crystal & space group & case & expt. & theory & remark & ionization energy [eV] \\
\hline
Sc$_{3}$Y$_{2}$N$_{5}$ & I4/mmm & (110) slab, thickness t = 9.4 Å & - & r2SCAN+D3(BJ)-ATM & - & 3.36 \\
MnBi$_{2}$Se$_{2}$Te$_{2}$ & R$\bar{3}$m & two-dimensional crystal, number of layers: 2 & - & PBE+D3(BJ) & - & 4.59 \\
HfTiO4 & P-421m & (001) surface, 12.3 Å film & - & PBE & - & 5.23 \\
ZrTiO4 & Pc & (010) surface, 9.9 Å film & - & LDA & - & 7.91 \\
FeNiB$_{2}$ & P2$_{1}$/m & (010) slab, thickness t = 7.5 Å & - & LDA & doubtful & 5.50 \\
SnSiO$_{4}$ & P2$_{1}$2$_{1}$2 & (010) slab, thickness t = 4.9 Å & - & PBE0@PBE & - & 9.74 \\
Hg2PI & R3m & sheet, 2 layers & - & vdW-DF-cx & doubtful: the k-points may have missed a band edge, or a crossing of bands & 3.61 \\
PbSbS2Br & C2/m & (100) surface, 6.8 Å film & - & r²SCAN & - & 5.35 \\
potassium bismuth sulfide & R$\bar{3}$m & (11$\bar{2}$0) slab, thickness t = 8.3 Å & - & PBEsol & - & 4.42 \\
InAlSb$_{2}$ & R3m & (11$\bar{2}$0) slab, thickness t = 6.7 Å & - & PBEsol & - & 4.79 \\
BC8 carbon & - & (001) slab, 6.7 Å film with H-terminated surfaces & - & LDA & - & 3.85 \\
BiSbTe$_{3}$ & P2$_{1}$/m & two-dimensional crystal, 1 ML & - & PBE0@PBE & - & 5.62 \\
indium arsenide & - & (110) thin film, approximately 9 Å thick & - & HSEsol & - & 5.35 \\
HfO2 & - & (001) film, about 10 Å thick & - & HSE06@PBE & - & 8.46 \\
Si3CGe2 & Imm2 & (100) surface, 3.6 Å film & - & PBE & - & 5.00 \\
CuPt-ordered InGaSb2 & R3m & (11-20) surface, 4.5 Å film & - & LDA & - & 4.90 \\
1T-hafnium disulfide & - & two-dimensional crystal, 1 ML & - & LDA & - & 6.49 \\
aluminium vanadate & I$\bar{4}$m2 & (100) slab, thickness t = 7.4 Å & - & PBE & - & 8.02 \\
Ge2N2O & Cmc21 & (110) surface, 19.7 Å film & - & PBEsol & - & 6.65 \\
cubic boron phosphide & - & (110) slab, thickness t = 20.8 Å & - & PBE & - & 5.46 \\
WMoS3Se & Pm & sheet, 2 layers & - & LDA & doubtful & 5.63 \\
Sr$_{2}$PdO$_{3}$ & Immm & (001) slab, thickness t = 12.7 Å & - & PBEsol & - & 2.82 \\
cubic rubidium sulfide & - & (111) slab, thickness t = 9.0 Å & - & PBE+D4 & - & 2.86 \\
tin disulfide & I$\bar{4}$2d & (110) slab, thickness t = 8.1 Å & SnS2 (P-3m1): ionisation energy = 6.44 eV (single crystal, 300 K, slight surface contamination, possible band bending, XPS) & PBEsol & - & 6.50 \\
Al2SeS & - & sheet & - & LDA & - & 6.02 \\
silica & I$\bar{4}$ & (110) slab, thickness t = 12.5 Å & SiO2 (amorphous): ionisation energy = 9.4 eV & HSE06@PBE & - & 9.51 \\
β-silicon nitride & - & (0001) slab, thickness t = 4.4 Å & - & AM05 & - & 5.76 \\
Al$_{4}$AsSb$_{3}$ & Cm & (010) slab, thickness t = 8.6 Å & - & PBEsol & - & 5.00 \\
Sc2CSe & R-3m & (11-20) surface, 5.3 Å film & - & PBE & - & 3.65 \\
tin monosulfide & Pnma & (010) slab, thickness t = 8.0 Å & SnS (Pnma): ionisation energy = 4.71 eV (single crystal, 300 K, XPS) & PBEsol & - & 5.14 \\
w-BN & P63mc & (10-10) surface, 6.6 Å film & - & PBEsol & - & 5.75 \\
lead(II) oxide & - & two-dimensional crystal & - & r2SCAN+rVV10 & - & 4.87 \\